Computed values

Q: What does vdW-DF-cx give for YK<sub>2</sub>O<sub>6</sub>Br (space group Fm-3m)?
A: The E<sub>f</sub> is -1.49 eV/atom.

Task: estimate the r2SCAN meta-GGA result for GaSnAgF<sub>6</sub> (space group P3) ((0001)-plane biaxial strain: +1.5%).
Answer: E<sub>strain</sub> 1.960 meV per atom and ⟨σ<sub>∥</sub>⟩ (tension positive) 1.512 GPa

Task: estimate the mBEEF result for Nb5Ru (space group P4/mmm) (+0.8% uniaxial strain along [100]).
Answer: volume per atom 16.8 Å³ per atom

Task: estimate the HSE06 hybrid DFT result for GaRu<sub>2</sub>Ge (space group Fm-3m).
Answer: lowest zone-center optical phonon frequency (negative if imaginary) 190.7 1/cm

Q: What does PET-OMat-S (machine-learned potential) give for CsLiZn2P2 (space group P-3m1)?
A: The volume per atom is 21.8 Å³ per atom.

Q: What does SevenNet-l3i5 (machine-learned potential) give for ZrSc<sub>2</sub>Zn<sub>2</sub> (space group I4/mmm)?
A: The volume per atom is 20.2 Å³ per atom.

Q: What does DFT (PBEsol) give for ScYC (space group P2/m)?
A: The Debye characteristic temperature from elastic data is 348.6 K.

Q: What does WC give for Sr<sub>2</sub>KAsO (space group P4/mmm)?
A: The electron band mass is 0.13 m0.